Task: estimate the HSE06 result for a Ga dangling bond with two As and one O back-bond near the Al2O3/cation-terminated In0.5Ga0.5As(001) interface (In0.5Ga0.5As side, 0.4 Å from interface 1, i.e. the upper (001) face of In0.5Ga0.5As with cation termination meeting Al2O3) (remark: one site in one model; one charge is only metastable; this method failed its lab check on Si and SiC).
Answer: ET,vert(0→+1) − EV(In0.5Ga0.5As) 0.19 eV, Franck-Condon relaxation energy in charge state +1 after the vertical transition from 0 0.65 eV and mass-weighted structural difference between the equilibrium geometries in charge states +1 and 0 4.9 amu^½ Å